Computed values

| crystal | space group | lab value | method | formation energy [eV/atom] |
|---|---|---|---|---|
| V4AlGeC2 | P-6m2 | - | r²SCAN | -0.56 |
| TiPdCuZn | F-43m | - | r²SCAN | -0.37 |
| C4H7ClN2Na2O4S | Imma | - | r2SCAN+rVV10 | -0.87 |
| MgRh3B | P6_3/mmc | - | r²SCAN | -0.40 |
| TaNi12In3 | P4/mmm | - | r²SCAN | -0.14 |
| La2AgAu3Al4 | P-4m2 | - | r²SCAN | -0.74 |
| ScAs | P63/mmc | ScAs (NaCl type, Fm-3m): formation enthalpy -272.7 kJ/mol (298 K) | r²SCAN | -1.51 |
| Nb2Fe3Pt | P6_3/mmc | - | r²SCAN | -0.20 |
| NaAg4F5 | I4/m | - | r²SCAN | -1.51 |
| Ni3AuN | Pm-3m | - | r²SCAN | -0.04 |
| C12H17NO3 | P-1 | - | r2SCAN+rVV10 | -0.23 |
| NaAg5Cl12 | P-1 | - | r2SCAN+rVV10 | -0.70 |
| La2I5 | P21/m | - | r2SCAN+rVV10 | -1.73 |
| potassium lutetium double phosphate (K3Lu(PO4)2) | P-3 | - | r²SCAN | -2.81 |
| Sr3InGaSi2 | Imm2 | - | r²SCAN | -0.54 |
| Mg3AgGa12 | P4/mmm | - | r²SCAN | 0.00 |
| ScZr14Ti | Amm2 | - | r²SCAN | 0.07 |
| BaAu2GaSi | P4/nmm | - | r²SCAN | -0.56 |
| Zr4CoSi | P4/mcc | - | r²SCAN | -0.44 |
| NaV3F10 | C2/c | - | r2SCAN+U | -3.18 |
| Mg(HSeO3)2·4H2O | C2/c | - | r2SCAN+rVV10 | -1.21 |
| Cu5Si2Te7 | C2 | - | r2SCAN+rVV10 | -0.11 |
| Hf4NiN2 | Cmcm | - | r²SCAN | -1.32 |
| MgPd3Au3 | P6_3/m | - | r²SCAN | -0.33 |